DFT results

Compound, Case, Method, Remark, Stable charge across the gap of Si0.75Ge0.25 [e]
O vacancy near the interface of nitrided SiO2 on Si0.75Ge0.25(110) strained to Si, "3.4 Å into the amorphous SiO2 from interface 1, at a site bonded to 2 Si", HSE06 hybrid DFT, one site in one model; shallow levels aren't counted, 0.00
"substitutional As on the Si sublattice with added H, near the interface of HfO2/SiO2 on Si0.75Ge0.25(001) with the in-plane lattice constant of Si", "3.1 Å into the Si0.75Ge0.25 from interface 1, the upper (001) face of Si0.75Ge0.25 against SiO2", r2SCAN meta-GGA, one site in one model; shallow levels aren't counted; the passivant doesn't stay bonded at the defect, 0.00
N on Si's site with added H near the interface of pseudomorphic Si0.75Ge0.25 on Si(001), 0.3 Å into the Si0.75Ge0.25 from interface 1, HSE06 hybrid DFT, one site in one model; shallow levels aren't counted; the passivant doesn't stay bonded at the defect, 0.00